Computed values

Q: What does scalar-relativistic PBE0 give for an isolated pair of neutral Ge and Tc atoms (lowest electronic state found, head-on collision, by centre-of-mass energy) (remark: not checked against measurements)?
A: The minimum interatomic separation R_min in a collision at 1000 eV is 0.618 Å and the minimum interatomic separation R_min in a collision at 3000 eV is 0.4448 Å.

Q: What does scalar-relativistic MP2 give for a neutral Fe atom interacting with a neutral Ru atom in vacuum (lowest state identified, atoms colliding head-on, vs. initial relative kinetic energy) (remark: not checked against measurements; far from CCSD(T), as second order isn't enough)?
A: The minimum interatomic separation R_min in a collision at 1 eV is 1.433 Å, the minimum interatomic separation R_min in a collision at 3 eV is 1.409 Å and the minimum interatomic separation R_min in a collision at 10 eV is 1.329 Å.

Task: estimate the scalar-relativistic r2SCAN result for a neutral Cr atom interacting with a neutral Rh atom in vacuum (lowest state identified, atoms colliding head-on, vs. initial relative kinetic energy) (remark: not checked against measurements).
Answer: minimum interatomic separation R_min in a collision at 1 eV 1.645 Å, minimum interatomic separation R_min in a collision at 3 eV 1.563 Å, minimum interatomic separation R_min in a collision at 10 eV 1.411 Å, minimum interatomic separation R_min in a collision at 30 eV 1.233 Å, minimum interatomic separation R_min in a collision at 100 eV 1.010 Å and minimum interatomic separation R_min in a collision at 300 eV 0.802 Å

Task: estimate the scalar-relativistic CCSD(T) result for a neutral Zn atom interacting with a neutral I atom in vacuum (lowest state identified, atoms colliding head-on, vs. initial relative kinetic energy) (remark: not checked against measurements).
Answer: minimum interatomic separation R_min in a collision at 1 eV 1.966 Å, minimum interatomic separation R_min in a collision at 3 eV 1.846 Å, minimum interatomic separation R_min in a collision at 10 eV 1.635 Å, minimum interatomic separation R_min in a collision at 30 eV 1.392 Å, minimum interatomic separation R_min in a collision at 100 eV 1.115 Å and minimum interatomic separation R_min in a collision at 300 eV 0.885 Å

Task: estimate the scalar-relativistic Hartree-Fock result for a neutral Zr atom interacting with a neutral Sn atom in vacuum (lowest state identified, atoms colliding head-on, vs. initial relative kinetic energy) (remark: not checked against measurements).
Answer: minimum interatomic separation R_min in a collision at 1000 eV 0.700 Å and minimum interatomic separation R_min in a collision at 3000 eV 0.4943 Å

Q: What does scalar-relativistic CCSD(T) give for a neutral Na atom interacting with a neutral Ni atom in vacuum (lowest state identified, atoms colliding head-on, vs. initial relative kinetic energy) (remark: not checked against measurements)?
A: The minimum interatomic separation R_min in a collision at 3000 eV is 0.2776 Å.

Q: What does scalar-relativistic ωB97M-V give for an isolated pair of neutral O and Ar atoms (lowest electronic state found, head-on collision, by centre-of-mass energy) (remark: not checked against measurements)?
A: The minimum interatomic separation R_min in a collision at 1000 eV is 0.3438 Å and the minimum interatomic separation R_min in a collision at 3000 eV is 0.2098 Å.

Q: What does scalar-relativistic CCSD(T) give for an isolated pair of neutral B and Nb atoms (lowest electronic state found, head-on collision, by centre-of-mass energy) (remark: not checked against measurements)?
A: The minimum interatomic separation R_min in a collision at 1000 eV is 0.3775 Å and the minimum interatomic separation R_min in a collision at 3000 eV is 0.2333 Å.

Q: What does scalar-relativistic LDA give for a neutral B atom interacting with a neutral Ge atom in vacuum (lowest state identified, atoms colliding head-on, vs. initial relative kinetic energy) (remark: not checked against measurements)?
A: The minimum interatomic separation R_min in a collision at 1 eV is 1.405 Å, the minimum interatomic separation R_min in a collision at 3 eV is 1.338 Å, the minimum interatomic separation R_min in a collision at 10 eV is 1.192 Å, the minimum interatomic separation R_min in a collision at 30 eV is 0.979 Å, the minimum interatomic separation R_min in a collision at 100 eV is 0.722 Å and the minimum interatomic separation R_min in a collision at 300 eV is 0.525 Å.

Task: estimate the scalar-relativistic Hartree-Fock result for an isolated pair of neutral Sc and Te atoms (lowest electronic state found, head-on collision, by centre-of-mass energy) (remark: not checked against measurements).
Answer: minimum interatomic separation R_min in a collision at 1000 eV 0.610 Å and minimum interatomic separation R_min in a collision at 3000 eV 0.4206 Å

Task: estimate the scalar-relativistic ωB97M-V result for an isolated pair of neutral Ni and Zn atoms (lowest electronic state found, head-on collision, by centre-of-mass energy) (remark: not checked against measurements).
Answer: minimum interatomic separation R_min in a collision at 1 eV 1.871 Å, minimum interatomic separation R_min in a collision at 3 eV 1.706 Å, minimum interatomic separation R_min in a collision at 10 eV 1.466 Å, minimum interatomic separation R_min in a collision at 30 eV 1.235 Å, minimum interatomic separation R_min in a collision at 100 eV 0.982 Å and minimum interatomic separation R_min in a collision at 300 eV 0.763 Å

Task: estimate the scalar-relativistic r2SCAN result for a neutral Rh atom interacting with a neutral Pt atom in vacuum (lowest state identified, atoms colliding head-on, vs. initial relative kinetic energy) (remark: not checked against measurements).
Answer: minimum interatomic separation R_min in a collision at 300 eV 0.966 Å, minimum interatomic separation R_min in a collision at 1000 eV 0.736 Å and minimum interatomic separation R_min in a collision at 3000 eV 0.541 Å